When ZrTiS4Br4 in C2 is calculated with rev-vdW-DF2, the lowest zone-center optical phonon frequency (negative if imaginary) is 68.97 1/cm.